Calculated properties

monoclinic Hf₂NbTe₆ (C2/m) by OFR2 (remark: doubtful: it includes the strain energy of another functional's geometry) -> formation energy from the elements -0.74 eV per atom